Computed values

At the r²SCAN+D3(BJ) level, a V_S[0] center (site 3 of 4) in monoclinic ordered SnSSe0.75Te0.25 (space group Pm, No. 6) (24-atom cell, from the pure elements) shows a ΔEf of 1.68 eV. According to DFT (r2SCAN), a V_Pt[0] center (site 1 of 3) in rhombohedral Cu3Pt5 (space group R-3m, No. 166) (32-atom cell, Cu-rich) (remark: doubtful) has a ΔEf of 1.29 eV. At the WC level, a Sn_i[0] center in hexagonal BaCuSn (space group P63/mmc, No. 194) (24-atom cell, from the pure elements) (remark: doubtful: it includes the strain energy of another functional's geometry) shows a ΔEf of -0.67 eV. At the hybrid DFT (HSE06) level, a Pt_Ir[0] center (next to 10 Ir and 2 Pt) in cubic Ir7Pt (space group Fm-3m, No. 225) (32-atom cell, Pt-rich) (remark: doubtful: it includes the strain energy of another functional's geometry) shows a ΔEf of 0.09 eV. According to mBEEF, a V_In[0] center (site 2 of 3) in tetragonal As3In6P2Sb (space group P-4m2, No. 115) (24-atom cell, from the pure elements) (remark: doubtful: it includes the strain energy of another functional's geometry) has a ΔEf of 2.57 eV. At the optB86b-vdW level, a V_W[0] center in cubic ordered TaW0.5Mo0.5 (space group Fm-3m, No. 225) (32-atom cell, from the pure elements) (remark: doubtful: it includes the strain energy of another functional's geometry) shows a ΔEf of 3.36 eV. At the r²SCAN+D4 level, a V_S[0] center (site 1 of 2) in monoclinic AgS2 (space group P2/c, No. 13) (24-atom cell, Ag-rich) shows a ΔEf of 1.18 eV. At the r²SCAN+rVV10 level, a Cu_i[0] center in rhombohedral ordered Mg0.25Cd0.125Zn0.625O (space group R3m, No. 160) (48-atom cell, from the pure elements) shows a ΔEf of 2.23 eV. According to PET-OMat-S (machine-learned potential), a S_Te[0] center in hexagonal MoSTe (space group P-6m2, No. 187) (54-atom cell, from the pure elements) (remark: doubtful: it includes the strain energy of another functional's geometry) has a ΔEf of -1.33 eV. According to r²SCAN+D3(BJ), a V_Y[0] center in rhombohedral InN7Sc4Y2 (space group R-3m, No. 166) (42-atom cell, from the pure elements) has a ΔEf of 9.04 eV. At the vdW-DF-C09 level, a Cu_i[0] center in orthorhombic AsCuSe (space group Pnma, No. 62) (24-atom cell, from the pure elements) shows a ΔEf of 1.17 eV. At the DFT (PBEsol) level, a S_Te[0] center (site 1 of 2) in monoclinic ordered LiInS0.5Te1.5 (space group C2, No. 5) (32-atom cell, from the pure elements) shows a ΔEf of -0.54 eV. At the DFT (PBEsol) level, a neutral Sn-on-Mn antisite in Mn2Pd4InSn (space group R-3m) (32-atom cell, from the pure elements) shows a ΔEf of -0.10 eV. According to hybrid DFT (HSE06), a neutral Ca-on-Ga antisite in Ca2Cu3Ga (space group P63/mmc) (36-atom cell, from the pure elements) (remark: doubtful: it includes the strain energy of another functional's geometry) has a ΔEf of 3.26 eV. According to DFT (r2SCAN), a V_As[0] center (site 4 of 4) in monoclinic Al3As7Ga4 (space group C2, No. 5) (56-atom cell, from the pure elements) has a ΔEf of 4.21 eV. According to hybrid DFT (HSE06), a neutral Pd vacancy (12-fold site) in CaLaPd5As2 (space group P4/mmm) (36-atom cell, from the pure elements) (remark: doubtful: it includes the strain energy of another functional's geometry) has a ΔEf of 1.08 eV. According to hybrid DFT (HSE06), a Cu_Ag[0] center in cubic AgCu4In (space group F-43m, No. 216) (24-atom cell, from the pure elements) (remark: doubtful: it includes the strain energy of another functional's geometry) has a ΔEf of 0.17 eV. According to hybrid DFT (HSE06), a neutral O vacancy in BaPdSbO6 (space group P312) (27-atom cell, from the pure elements) (remark: doubtful: it includes the strain energy of another functional's geometry) has a ΔEf of -1.15 eV. According to DFT (PBEsol), a neutral Co vacancy in CoAgCu4 (space group P4mm) (54-atom cell, from the pure elements) has a ΔEf of 0.98 eV. According to DFT (r2SCAN), a V_Sn[0] center (next to 2 S and 4 Te) in monoclinic HfS2SnTe2 (space group Cm, No. 8) (36-atom cell, from the pure elements) has a ΔEf of 1.70 eV. At the DFT (r2SCAN) level, a S_Hf[0] center in orthorhombic AgHfS4Y (space group Imma, No. 74) (28-atom cell, from the pure elements) shows a ΔEf of 7.89 eV. At the MS-B86bl level, a V_Al[0] center in tetragonal Al4AuPt (space group P4/mmm, No. 123) (24-atom cell, from the pure elements) shows a ΔEf of 2.12 eV. At the DFT (r2SCAN) level, a Li_i[0] center in monoclinic Pb4S5Se2Sn3 (space group Cm, No. 8) (42-atom cell, from the pure elements) (remark: doubtful) shows a ΔEf of -0.40 eV. At the hybrid DFT (HSE06) level, a V_Ge[0] center (next to 1 Si and 3 Sn) in triclinic ordered Sn0.4Ge0.2Si0.4 (space group P1, No. 1) (30-atom cell, from the pure elements) (remark: doubtful: it includes the strain energy of another functional's geometry) shows a ΔEf of 2.75 eV.